Calculated properties

Compound	Symmetry	Theory	Result
orthorhombic GaZr3P	Cmcm	r2SCAN meta-GGA	mean Bader basin volume (Zr) 17.2 Å³; mean Bader basin volume (Ga) 26.1 Å³; mean Bader basin volume (P) 23.2 Å³
tetragonal Rh2YbSi2	I4/mmm	r2SCAN meta-GGA	mean Bader basin volume (Yb) 15.0 Å³; mean Bader basin volume (Rh) 19.0 Å³; mean Bader basin volume (Si) 14.1 Å³
LaNiBN	P4/nmm	r2SCAN meta-GGA	mean Bader basin volume (La) 18.9 Å³; mean Bader basin volume (Ni) 12.2 Å³; mean Bader basin volume (B) 6.7 Å³; mean Bader basin volume (N) 14.2 Å³
Ni2PdZn8	Cmmm	r2SCAN meta-GGA	mean Bader basin volume (Ni) 13.2 Å³; mean Bader basin volume (Pd) 18.0 Å³; mean Bader basin volume (Zn) 13.3 Å³
hexagonal Bi3Ti2Zr3	P63/mcm	r2SCAN meta-GGA	mean Bader basin volume (Zr) 19.5 Å³; mean Bader basin volume (Ti) 13.4 Å³; mean Bader basin volume (Bi) 30.6 Å³
Pa2GeS6	Pnnm	r2SCAN+rVV10	mean Bader basin volume (Pa) 19.1 Å³; mean Bader basin volume (Ge) 15.7 Å³; mean Bader basin volume (S) 29.1 Å³
La3Ga2Al9	Immm	r2SCAN meta-GGA	mean Bader basin volume (La) 23.1 Å³; mean Bader basin volume (Ga) 23.6 Å³; mean Bader basin volume (Al) 19.7 Å³
monoclinic SrFe2Se4O12	P2/m	r2SCAN+U	mean Bader basin volume (Sr) 17.8 Å³; mean Bader basin volume (Fe) 7.6 Å³; mean Bader basin volume (Se) 15.1 Å³; mean Bader basin volume (O) 15.0 Å³
orthorhombic Fr6Te2Se	Immm	r2SCAN+rVV10	mean Bader basin volume (Fr) 47.7 Å³; mean Bader basin volume (Te) 64.3 Å³; mean Bader basin volume (Se) 51.6 Å³
monoclinic LuNO5H2	P21	r2SCAN+rVV10	mean Bader basin volume (Lu) 11.4 Å³; mean Bader basin volume (N) 5.1 Å³; mean Bader basin volume (H) 2.1 Å³; mean Bader basin volume (O) 12.5 Å³
orthorhombic Sn2Au3Mg8	Cmmm	r2SCAN meta-GGA	mean Bader basin volume (Mg) 7.5 Å³; mean Bader basin volume (Au) 40.3 Å³; mean Bader basin volume (Sn) 54.5 Å³
monoclinic Ba3Se4I2	C2/c	r2SCAN+rVV10	mean Bader basin volume (Ba) 27.9 Å³; mean Bader basin volume (Se) 33.8 Å³; mean Bader basin volume (I) 52.0 Å³